| Crystal | Space group | Method | Bulk modulus K [GPa] | experiment |
|---|---|---|---|---|
| rhombohedral U2Ir3Al | R-3m | r2SCAN | 200 | - |
| cubic Cu3IO4 | Fm-3m | r2SCAN | 151 | - |
| ZnAlSiSb3 | Cm | r2SCAN+rVV10 | 58 | - |
| triclinic Fe15Pt40Bi | P1 | r2SCAN | 223 | - |
| tetragonal WNi6Al | P4/mmm | r2SCAN | 231 | - |
| Li2BaIn | Pmmn | r2SCAN | 20 | - |
| cubic Y4InTe3 | Pm-3m | r2SCAN+rVV10 | 64 | - |
| antiperovskite Sc3InN | Pm-3m | r2SCAN | 113 | - |
| monoclinic WTeO6 | P21/c | r2SCAN+rVV10 | 90 | - |
| tetragonal Mn5Ga2Si | I4/mmm | r2SCAN | 127 | - |
| C15 TaV2 | - | LDA | 223 | bulk modulus = 194 GPa (C15, 298 K) |
| columbite magnesium niobate | - | r2SCAN | 150 | - |
| tetragonal ScSb2 | I4/mcm | r2SCAN | 68 | - |
| CuNb2Te4 | Pm | r2SCAN+rVV10 | 66 | - |
| tetragonal TiNi2Rh | P4/mmm | r2SCAN | 220 | - |
| ZnSc2O4 spinel | - | r2SCAN+rVV10 | 169 | - |
| tetragonal Sc4Sn2C | I4/mmm | r2SCAN | 84 | - |
| tetragonal FeGa | P4/mmm | r2SCAN | 142 | - |
| orthorhombic Sr2NiGe3 | Fmmm | PBEsol | 60 | - |
| B2 rhodium aluminide | - | r2SCAN | 216 | - |
| monoclinic lanthanum diphosphide (LaP2) | Cc | r2SCAN | 71 | - |
| orthorhombic MgTi2N3 | Pnma | r2SCAN | 238 | - |
| monoclinic AgCdGaTe3 | Cm | r2SCAN+rVV10 | 46 | - |
| hexagonal SnW17Se36 | P-6m2 | r2SCAN+rVV10 | 50 | - |